| Crystal | Case | Method | Remark | Result |
|---|---|---|---|---|
| the aqueous cleavage of the Si-H bond of Si(SiH3)3-H (a cluster model of silicon) by water (helped by NH3) | 3 further explicit waters, etchant at 1 mol/L, associative path | ωB97M-V/SMD//B3LYP-D4 | this method missed its lab check | electronic energy of the reactant complex relative to the separated reactants -24.2 kJ/mol; electronic energy of the first transition state relative to the separated reactants (Si-O forms and H transfer) 19.8 kJ/mol; electronic energy of the intermediate relative to the separated reactants (adduct) 8.9 kJ/mol; electronic energy of the second transition state relative to the separated reactants (Si-H breaks and 2 H transfers) 57.2 kJ/mol; electronic energy of the product complex relative to the separated reactants -47.8 kJ/mol |
| the aqueous cleavage of the Si-F bond of Si(SiH3)3-F (a cluster model of silicon after a halogen's etch) by OH⁻ | no further explicit waters, etchant at 1 mol/L, associative path | ωB97M-V/SMD//B3LYP-D4 | this method missed its lab check; with so few waters the separated reactants lie too high, so the etchant seems too reactive | electronic energy of the reactant complex relative to the separated reactants -8.6 kJ/mol; electronic energy of the intermediate relative to the separated reactants (adduct) -114.8 kJ/mol; electronic energy of the second transition state relative to the separated reactants (Si-F breaks) -86.8 kJ/mol; electronic energy of the product complex relative to the separated reactants -97.2 kJ/mol |
| the aqueous cleavage of the Si-O bond of SiH2(OSiH3)-OSiH3 (a cluster model of hydrogen silsesquioxane) by OH⁻ | 3 further explicit waters, etchant at 1 mol/L, associative path | ωB97M-V/SMD//B3LYP-D4 | this method missed its lab check | electronic energy of the reactant complex relative to the separated reactants -23.8 kJ/mol; electronic energy of the first transition state relative to the separated reactants (Si-O forms and H transfer) -24.0 kJ/mol; electronic energy of the intermediate relative to the separated reactants (adduct) -83.2 kJ/mol; electronic energy of the second transition state relative to the separated reactants (Si-O breaks) -58.8 kJ/mol; electronic energy of the product complex relative to the separated reactants -75.8 kJ/mol |
| hydrolytic cleavage of the silicon–oxygen bond of the low-k organosilicate model compound Si(CH3)2(OH)-OSi(OH)3 by H3O⁺ in aqueous acid | associative attack at 1 molar etchant, with 3 more water molecules included explicitly | ωB97M-V/SMD//B3LYP-D4 | this method missed its lab check; probably too high, as the hydronium must stay beside the bond | electronic energy of the reactant complex relative to the separated reactants -53.4 kJ/mol; electronic energy of the first transition state relative to the separated reactants (Si-O forms and H transfer) 24.7 kJ/mol; electronic energy of the intermediate relative to the separated reactants (adduct) 17.9 kJ/mol; electronic energy of the second transition state relative to the separated reactants (Si-O breaks) 21.9 kJ/mol; electronic energy of the product complex relative to the separated reactants -30.8 kJ/mol |
| aqueous-phase Si–C scission by OH⁻ in the Si(OH)3-CH2SiH3 cluster model of SiC or SiCO | associative attack at 1 molar etchant, with 6 more water molecules included explicitly | ωB97M-V/SMD//B3LYP-D4 | this method missed its lab check | electronic energy of the reactant complex relative to the separated reactants -83.5 kJ/mol; electronic energy of the first transition state relative to the separated reactants (Si-O forms) -18.7 kJ/mol; electronic energy of the intermediate relative to the separated reactants (adduct) -56.9 kJ/mol; electronic energy of the second transition state relative to the separated reactants (Si-C breaks and H transfer) 24.3 kJ/mol; electronic energy of the product complex relative to the separated reactants -158.5 kJ/mol |
| the aqueous cleavage of the Si-N bond of Si(NH2)3-NH2 (a cluster model of silicon nitride) by acid hydrolysis with H3O⁺ | 3 further explicit waters, etchant at 1 mol/L, associative path | ωB97M-V/SMD//B3LYP-D4 | this method missed its lab check | electronic energy of the reactant complex relative to the separated reactants -93.2 kJ/mol; electronic energy of the first transition state relative to the separated reactants (Si-O forms) -79.6 kJ/mol; electronic energy of the first intermediate relative to the separated reactants (adduct) -101.2 kJ/mol; electronic energy of the second transition state relative to the separated reactants (3 H transfers) -84.8 kJ/mol; electronic energy of the second intermediate relative to the separated reactants (adduct) -176.2 kJ/mol; electronic energy of the third transition state relative to the separated reactants (Si-N breaks) -120.0 kJ/mol |
| aqueous-phase oxidation of Si(GeH3)(OH)2-GeH3 (a model cluster for SiGe) with HOCl at the Si-Ge bond | 3 additional explicit water molecules, 1 M etchant, stepwise oxidation | ωB97M-V/SMD//B3LYP-D4 | this method missed its lab check | electronic energy of the reactant complex relative to the separated reactants -39.5 kJ/mol; electronic energy of the first transition state relative to the separated reactants (Si-O forms and H transfer) 9.8 kJ/mol; electronic energy of the intermediate relative to the separated reactants (adduct) 6.1 kJ/mol; electronic energy of the second transition state relative to the separated reactants (Ge-O forms, Si-Ge breaks and O-Cl breaks) 22.2 kJ/mol; electronic energy of the product complex relative to the separated reactants -464.6 kJ/mol |
| the aqueous oxidation of the Si-Si bond of SiH2(SiH3)-SiH3 (a cluster model of silicon) by HO2⁻ | 3 further explicit waters, etchant at 1 mol/L, multistep oxidation | ωB97M-V/SMD//B3LYP-D4 | this method missed its lab check | electronic energy of the reactant complex relative to the separated reactants -29.2 kJ/mol; electronic energy of the first transition state relative to the separated reactants (Si-O forms) -26.8 kJ/mol; electronic energy of the intermediate relative to the separated reactants (with the bond whole) -39.6 kJ/mol; electronic energy of the second transition state relative to the separated reactants (Si-O forms, Si-Si breaks and O-O breaks) -3.6 kJ/mol; electronic energy of the product complex relative to the separated reactants -549.1 kJ/mol |